Calculated properties

HSE06 hybrid DFT gives the F_N–S_N center in wurtzite gallium(III) nitride (net magnetization 0 μB (q = +3), 1 μB (q = +2), metastable geometry for q = +3) (remark: one charge is never the lowest (negative U); the pair isn't bound at some charges; such values missed their lab check) a relaxation energy (charge +3, from the geometry of charge +2) of 1.46 eV.

PBEsol ΔSCF on r2SCAN+rVV10 geometries gives a Cl atom (bonded to Si of the surface) of reacted BCl3 (split into BCl2F (with F from the slab, with no bond to the surface) and Cl (on Si)) on F-terminated Si(111) (one F per top-layer Si atom) (areal coverage of 0.87 per square nanometer) (remark: its lab check passed, but had no case like this; an idealized termination; other products may be lower) a core-level Cl 2p3/2 binding energy (from the vacuum level of the adsorbate-free surface, calibrated to one measured line) of 205.24 eV.

r2SCAN meta-GGA gives La at the coincidence interface of Cu(111) with bcc Ta(110) (most stable site, one solute atom per 0.78 nm², matched at 14:10 surface cells, rotated by 10.2°, Ta strained by 3.1% and -2.7%) (remark: an idealized interface, with no sites tried inside the Ta) a shortest La-Cu distance from the solute of 2.68 Å, a Bader charge of the La solute of 1.17 e and a Voronoi volume of the La solute of 15.2 Å³.

r2SCAN+rVV10 gives the reaction Si-O + HCl → Si-Cl + H-O of one molecule with one Si-O bond in densified amorphous SiO2 (at one 1.65 Å bond picked for a low transition state, with the attacked Si bonded to 4 O, and the leaving O to 2 Si at an angle of 116° to the bond) (remark: this method missed its lab check on reaction energies; the glass is a bond-switching model) a reaction energy (from the free gas and the empty glass, negative if favourable) of 0.37 eV.

r2SCAN meta-GGA gives the Ga_In–V_In center in bixbyite indium sesquioxide (lowest-energy configuration for each charge state) (remark: not checked against measurements) a relaxation volume (charge -1, Fermi level at the valence band top) of -8.8 Å³, a relaxation volume (charge -1, Fermi level at the conduction band bottom) of -14.2 Å³, a slope of the formation energy with tensile biaxial strain in the (001) plane (charge -1, Fermi level at the valence band top, minimum over orientations) of 43 meV/%, a slope of the formation energy with tensile biaxial strain in the (001) plane (charge -1, Fermi level at the valence band top, maximum over orientations) of 179 meV/%, a slope of the formation energy with tensile strain under uniaxial stress along [110] (charge -1, Fermi level at the valence band top, minimum over orientations) of 3 meV/% and a slope of the formation energy with tensile strain under uniaxial stress along [110] (charge -1, Fermi level at the valence band top, maximum over orientations) of 112 meV/%.

RPBE predicts that C diffusion along the coincidence interface of Ru(0001) with Si-terminated 3C-SiC(111) (commensurate 4:3 interface supercell, rotated 30°, SiC strained 1.4%/1.4%) (remark: the same calculation in r2SCAN missed its lab check; an idealized interface) has an activation energy including any defect formation (along [2-1-10]) of 1.24 eV, an activation energy including any defect formation (along [01-10]) of 1.24 eV, an activation energy in the easiest direction minus the bulk's of -0.15 eV and an activation energy in the easiest direction minus the bulk's, plus the segregation energy of -0.73 eV.

r2SCAN molecular dynamics gives the recoil ejection of AlCl from the surface of reconstructed OH-terminated amorphous Al2O3 after substitution of OH by Cl at an areal density of 5.4 nm⁻² (kick along the outward normal to the group fragment of 1 Al and 1 Cl as a whole with ligands that it shared with its neighbours, which has 3 Al-O and 1 Cl-Al bonds to the surface and whose Al lies 3.80 Å below the highest atom, 1.11 nm² cell at 0 K, one trajectory after a recoil of 28.84 eV) (remark: a learned potential made the glass) a magnetic moment within the fragment of 1 Al and 1 Cl's atomic spheres (at 103.03 fs) of 0.21 μB.

LAK with a full core hole on r2SCAN geometries predicts that an O atom (neighbours Zn at 1.98 Å (which has 6 O), Zn at 2.00 Å (4 O), In at 2.17 Å (5 O), In at 2.18 Å (6 O)) in a-InGaZnO4 (cooling rate 270 K/ps) (pristine, quenched model 7, 1 eV broadening, energies calibrated against the measured ZnO peak) (remark: not checked against measurements; a learned potential made the glass) has a peak cross-section of the O K-edge absorption (1st of 2 peaks) of 1.10 Mb and a peak cross-section of the O K-edge absorption (2nd of 2 peaks) of 0.37 Mb.